With rev-vdW-DF2 on r2SCAN+rVV10 geometries, we obtain for a single Fe adatom on freestanding graphene with a divacancy passivated by 4 H atoms, one per edge atom (remark: not checked against measurements) a trans-sheet penetration energy barrier measured from the as-landed position of 0.57 eV and an energy barrier for passing through the monolayer from its lowest-energy site of 0.76 eV.

With HSE06 (relaxed in HSE06), we obtain for substitutional F on the O site in amorphous In-Ga-O (In:Ga = 1:2) (at an O site originally bonded to Ga at 1.90 Å, Ga at 1.90 Å, Ga at 1.97 Å, In at 2.54 Å) (remark: a learned potential made the glass; not checked against measurements; one site in one model) a V_O filling energy per ½F$_2$ (charge 0 vacant, +1 occupied, ε$_F$ at the CBM, negative if energy is released) of -4.50 eV and a V_O filling energy per ½F$_2$ (charge +2 vacant, +1 occupied, ε$_F$ at the CBM, negative if energy is released) of -4.56 eV.

Calculations on Ir* on Ir(111) in the presence of 9.7 preadsorbed Zn* per nm² (1.03 nm² cell) with optB88-vdW//rev-vdW-DF2 (remark: the same calculation in rev-vdW-DF2 missed its lab check on clean surfaces) yield a ΔE$_f$ (reference: Ir(s)) of 0.80 eV and a change in adsorbate binding energy from the clean surface (positive = weakened, negative = strengthened) of -0.93 eV.

Calculations on gaseous TiF(OH)3⁻ (doublet, anion of: fluorotrihydroxotitanium) with ωB97X-D3(BJ) yield a net Hirshfeld charge on the Ti atom of 0.41 e, a net Hirshfeld charge on the F atom of -0.37 e, an algebraically smallest sum of Hirshfeld atomic charges over one hydroxo ligand of -0.35 e, a max q$_{Hirshfeld}$(OH ligand) of -0.34 e, an unpaired spin population on titanium from Hirshfeld analysis of 0.90 and an unpaired spin population on fluorine from Hirshfeld analysis of 0.01.

With LAK on r2SCAN geometries, we obtain for an O atom (neighbours Ga at 1.82 Å (which has 3 O), Zn at 1.91 Å (4 O), Zn at 1.92 Å (4 O); 2.76 Å from the defect) at an O vacancy (charge +1; the missing O was bonded to 2 Ga and 1 Zn; nearest metals Ga at 1.8 Å, Ga at 2.0 Å, Zn at 2.6 Å, Zn at 3.0 Å and Zn at 3.4 Å) in Ga-Zn-O in the amorphous phase (Ga:Zn at. ratio 1:5) (remark: a learned potential made the glass; this form is never the stable one in HSE06) a spin-up minus spin-down s-electron count in the atomic PAW sphere of 0.007 electrons and an on-site p spin magnetisation within the PAW radius of 0.073 electrons.

With BEEF-vdW on rev-vdW-DF2 geometries, we obtain for an ordered monolayer of the amine C4H11N (R-NH2 → RNH2*, R = butyl) on clean Co(0001) (3.81 molecules per nm², 1 per cell) (remark: this kind of calculation missed its lab check; such changes were mostly too negative) a ΔΦ of -2.49 eV.

With rev-vdW-DF2//r2SCAN+rVV10, we obtain for the reaction [C2H3O2]* + Ru(tmm)(CO)3 → [C2H3O2]Ru(tmm)(CO)2* + CO (Ru(tmm)(CO)3 = tricarbonyl(trimethylenemethane)ruthenium) at a full inhibitor layer of acetic acid (bound by AcOH + OH* → C2H3O2* + H2O; 3.4 per nm²), less one molecule per cell, on amorphous WO$_3$ with 4.1 OH/nm² (model of the native oxide on W) (1.46 nm² cell) (remark: not checked against measurements; an unconfirmed saddle; one patch of a glass that a learned potential made) a transition-state level, with the zero of energy at the separated reactants of 1.37 eV and a surface reaction barrier starting from the adsorbed state of 2.02 eV.

With harmonic transition-state theory on rev-vdW-DF2, we obtain for the reaction Ru(tmm)(CO)2* → Ru(CO)2* + tmm* on Ru(10-15) (tmm: trimethylenemethane) (remark: this method missed its lab check on barriers; the saddle is mainly another motion than the bond's breaking) a log10 of the forward rate constant in s⁻¹ at 200 °C of 10.1, a log10 of the forward rate constant in s⁻¹ at 300 °C of 10.6, a log10 of the forward rate constant in s⁻¹ at 400 °C of 11.0 and a 300 °C reverse rate constant per site at unit coverages, log10(k/s⁻¹) of 8.8.

Calculations on N replacing O in cubic In$_2$O$_3$ (charge +3, 2 unpaired electrons, N relaxed off the site, no free-carrier scattering, 1e20 defects/cm³) with r2SCAN + T-matrix and Boltzmann transport (remark: this method missed its lab check on dopants that give free carriers; the defect's scattering is probably a little low; leaves out scattering by the defect's spin or reorientation; rough, as an atom is too loosely held to be harmonic) yield a lattice thermal conductivity κ$_L$ at 200 K of 11.7 W/m-K, a lattice thermal conductivity κ$_L$ at 400 K of 6.77 W/m-K and a lattice thermal conductivity κ$_L$ at 600 K of 5.00 W/m-K.

Calculations on Cu substituting for Co at the coincidence interface of Si-terminated CoSi2(111) with N-terminated WC-type TaN(0001) (one solute atom per 0.86 nm², matched at 7:12 surface cells, rotated by 10.9°, TaN strained by -2.2% and -2.2%) with RPBE (remark: not checked against measurements; an idealized interface, with no sites tried inside the TaN; a lower structure may exist; the clean interface may be only metastable) yield a segregation energy at the most stable site, relative to a substitutional site in bulk CoSi$_2$ (negative = favorable segregation) of -0.31 eV.

With ωB97M-V//ωB97X-D3(BJ), we obtain for gaseous AsCl3 (name: arsenic trichloride) a VIE of 10.78 eV.

With transition-state theory on r2SCAN+rVV10, we obtain for the reaction O-[C4H12NSi]* + RuCp2 → O-Ru(C5H5)* + [C4H12NSi]C5H5 (RuCp2 = bis(cyclopentadienyl)ruthenium) at a full inhibitor layer of bis(dimethylamino)dimethylsilane (bound by SiMe2(NMe2)2 + H* → SiC4H12N* + C2H7N; 0.7 per nm²) on methylated a-SiO$_2$ representing SiOCH, with surface densities of 2.8 nm⁻² for Si-CH$_3$ and 1.4 nm⁻² for OH (1.45 nm² cell, gas at 10 Pa) (remark: not checked against measurements; a higher saddle may lie on the way; one patch of a glass that a learned potential made; the slab may have a lower form; with estimated vibrations) a log10 of the pre-exponential factor for the reaction from the adsorbed state in s⁻¹ at 250 °C of 12.0 and a lg(k/s⁻¹) for the reaction starting from the adsorbed state, 250 °C of -22.1.

Calculations on the gas-phase dissociative ionization e⁻ + LaCl2(NMe2) → LaCl(NMe2) + Cl⁺ + 2 e⁻ with r2SCAN-D4//ωB97X-D3(BJ) (remark: not checked against measurements) yield a reaction threshold energy from thermochemistry at 0 K of 18.35 eV.

With B2GP-PLYP-D3(BJ)//ωB97X-D3(BJ), we obtain for dissociative electron attachment to gas-phase SiClI$_3$ yielding SiClI$_2$⁻ + I (remark: not checked against measurements) a reaction threshold energy from thermochemistry at 0 K of -0.20 eV.

Calculations on a recoiling As atom in GaAs [F-43m] (bonded to 4 Ga, 144-atom cell at 0 K, kicked along [1 0.08 0.09], 55° from pointing at a bonded neighbour, on a line that passes 1.5 Å from the Ga atom 4.5 Å ahead, one trajectory after a recoil of 14.3 eV) with r2SCAN molecular dynamics yield a distance of the primary knock-on atom (PKA) from its initial position at 676.28 fs of 5.11 Å.

With transition-state theory on RPBE with PBEsol's prefactor, we obtain for a single Rh adatom at an A step (with a square microfacet), with Mg in every second site of its edge, of Rh(111) (remark: the same calculation in r2SCAN+rVV10 missed its lab check on barriers; the adatom is metastable, as it's lower once it enters or rearranges the surface; the added element's arrangement is assumed) a hopping rate per path for step descent at 25 °C of 4.3e-05 s⁻¹, a hopping rate per path for step descent at 100 °C of 0.10 s⁻¹, a hopping rate per path for step descent at 250 °C of 710 s⁻¹ and a hopping rate per path for step descent at 400 °C of 97000 s⁻¹.

Calculations on the reaction Mo((CH3)3CN)2(N(CH3)2)2* + H* → Mo((CH3)3CN)2(N(CH3)2)* + HN(CH3)2* on Mo(111) with r2SCAN+rVV10//rev-vdW-DF2 (remark: this method puts whole depositions too far uphill) yield an energy change of the surface reaction, each species adsorbed on its own of -1.02 eV.

Calculations on Mn replacing Ga in InGaZnO$_4$ [P2/m, No. 10] (with its cations ordered, in its lowest form at each charge) with r2SCAN (remark: the supercell may bias an open shell's anisotropy; not checked against measurements) yield a minimum principal component of the elastic dipole tensor for q = 0 (positive = expansive) of -1.7 eV, a median of the three elastic dipole tensor eigenvalues for the defect with charge 0 (positive when the crystal tends to expand) of 2.1 eV and a largest eigenvalue of the defect force-dipole tensor at charge 0 (positive when the defect expands the lattice) of 3.1 eV.

Calculations on the Na + Mo system (two neutral atoms in free space) (lowest electronic state found) with scalar-relativistic r2SCAN yield a HOMO eigenvalue at an interatomic distance of 1.8 Å of -3.73 eV, a HOMO eigenvalue at an interatomic distance of 2 Å of -3.59 eV, a HOMO eigenvalue at an interatomic distance of 2.2 Å of -3.52 eV, a HOMO eigenvalue at an interatomic distance of 2.4 Å of -3.48 eV and a HOMO eigenvalue at an interatomic distance of 2.6 Å of -3.46 eV.

With DD-PBE0, we obtain for substitutional N on the O site in amorphous In-Ga-O (In:Ga = 2:1) (at an O site originally bonded to Ga at 1.87 Å, Ga at 1.89 Å, In at 2.41 Å, In at 2.47 Å) (remark: a learned potential made the glass; not checked against measurements, and a related check on crystals missed; one site in one model) a trap depth E$_c$ − E$_t$ (+/-) of 1.64 eV and a trap level E$_t$ − E$_v$ (+/-) of 1.53 eV.

With r2SCAN+rVV10, we obtain for wurtzite AlN doped with 50% Sc on the cation sites (stress-free, one quasi-random Al24Sc24N48 cell, single domain) a piezoelectric tensor element e33 of 3.94 C m⁻², a piezoelectric tensor element e31 of -0.94 C m⁻², a piezoelectric tensor element e15 of -0.12 C m⁻² and an e$_{31}$,f of -5.43 C m⁻².

Calculations on Co replacing Al in Al$_3$Nb [I4/mmm, No. 139] (the 4d Al site, D022 structure) with r2SCAN (remark: not checked against measurements) yield a formation energy relative to the most stable Co site in the extreme Al-rich limit, where a native defect has zero formation energy of 2.10 eV, a formation energy relative to the most stable Co site in the extreme Nb-rich limit, where a native defect has zero formation energy of 0.00 eV and a relative formation energy of Co (most stable site = 0) at chemical potentials midway between the two limits of 0.00 eV.

With HSE06, we obtain for a vacant O site in alpha-Al$_2$O$_3$ (net spin 1 μB at charge +1 and 0 μB at charge 0) (remark: such barriers missed their lab check, and real ones can be far lower) an electron capture barrier E$_b$ (classical, CCD, initial charge state q = +1) of 1.15 eV, a ΔE$_b$ for e⁻ capture (Marcus), initial charge state +1 of 0.87 eV, a classical barrier for hole capture at charge state 0 (configuration-coordinate diagram) of 0.90 eV and a non-radiative hole-capture barrier by Marcus theory, starting from charge state 0 of 0.87 eV.

Calculations on interstitial Sc in diamond cubic Si [Fd-3m] (charge +1, spin 1, about C3v symmetry, nucleus: Si with 4 Si at 2.32 to 2.49 Å and 1 Sc at 2.51 Å, 2.51 Å from the atom with the most spin, mean of 3 alike) with HSE06 (remark: the ground state is unsure) yield a N↑ − N↓ in the atom's Voronoi cell of 0.044 electrons, a site-projected net spin of s character (PAW sphere) of 0.005 electrons, a spin-up minus spin-down p occupation in the atom's PAW sphere of -0.004 electrons and a d-orbital spin population in the atom's PAW sphere of 0.009 electrons.

With rev-vdW-DF2, we obtain for atomic F adsorbed on bare TiN(111), ending in Ti (coverage 1.08 per nm²) (remark: the same calculation in r2SCAN+rVV10 missed its lab check) a ΔE$_{ads}$ (negative means binding) of -6.57 eV and an adsorption energy referenced to half a gas-phase F$_2$ molecule of -5.39 eV.

With ωB97M-V//r2SCAN+rVV10, we obtain for the reaction Sn(PMe3)* + 4 F* → Sn vacancy + SnF4(PMe3)(g) at a top Sn atom (originally bonded to 6 F) on SnF$_4$(001) (1.65 nm² cell) (remark: not checked against measurements; a state may be metastable) an E$_{des}$ of the etch product of 5.31 eV.

Calculations on YIrSn [Pnma, No. 62] (r2SCAN structure, axes b < a < c) with LAK + Boltzmann transport with a constant mean free path (remark: the same calculation in r2SCAN missed its lab check; so anisotropic that a polycrystal's value can lie far from the mean) yield an apparent carrier density 1/(e·abs(⟨R$_H$⟩)) at 295 K of 6.43 ×10²² cm⁻³ and a Hall mobility at 295 K normalized to a 1 nm mean free path of 0.546 cm²/Vs.

Calculations on the C + Ta system (two neutral atoms in free space) (lowest electronic state found, relative to the separate atoms) with scalar-relativistic LDA (remark: not checked against measurements; lacks spin-orbit coupling, which matters here) yield a pair interaction energy at an interatomic distance of 1.4 Å of -3.335 eV and a pair interaction energy at an interatomic distance of 1.5 Å of -5.623 eV.

Calculations on the Hf + Pt system (two neutral atoms in free space) (lowest electronic state found, positive if the Pt end is positive) with scalar-relativistic r2SCAN yield a dipole moment μ at an interatomic distance of 1 Å of -4.45 D, a dipole moment μ at an interatomic distance of 1.1 Å of -4.45 D, a dipole moment μ at an interatomic distance of 1.2 Å of -4.39 D, a dipole moment μ at an interatomic distance of 1.3 Å of -1.94 D, a dipole moment μ at an interatomic distance of 1.4 Å of -2.09 D and a dipole moment μ at an interatomic distance of 1.5 Å of -0.07 D.

With PBEsol ΔSCF on r2SCAN+rVV10 geometries, we obtain for a surface Mg atom (bonded to 5 O, and to Cl of the adsorbate; 0.1 Å above the adsorbate-free surface's top heavy atom) beside intact adsorbed MoO2Cl2 on bare MgO(100) (coverage 0.71 per nm²) (remark: its lab check passed, but had no case like this; a bond of the surface opens) a magnesium 2p3/2 core-electron binding energy shift (ΔCEBE) from the same level in the substrate of 0.65 eV.

With transition-state theory on HSE06-D3(BJ)//r2SCAN+rVV10 (no better than guessing on published processes), we obtain for the initial uptake of methoxo(methyl)bis(methylcyclopentadienyl)hafnium with no inhibitor on amorphous Si$_3$N$_4$ (4.3 NH$_2$ and 4.3 NH per nm²) relative to amorphous SiO$_2$ (4.1 OH per nm²) (precursor at 10 Pa) (remark: r2SCAN+rVV10 missed its lab check on sticking probabilities; first steps on ideal surfaces, not a film's selectivity; one patch of a glass that a learned potential made; the reference surface relaxed to a lower form; the slab has a lower form; this approach missed its lab check on selectivity) a lg of the rate of uptake on Si$_3$N$_4$ divided by the rate of uptake on SiO$_2$, T = 150 °C of -6.5, a lg of the rate of uptake on Si$_3$N$_4$ divided by the rate of uptake on SiO$_2$, T = 250 °C of -6.6 and a lg of the rate of uptake on Si$_3$N$_4$ divided by the rate of uptake on SiO$_2$, T = 350 °C of -6.0.

Calculations on gaseous ZnCpCl (name: chloro(cyclopentadienyl)zinc) with ωB97M-V without VV10//ωB97X-D3(BJ) yield a μ of 3.10 D.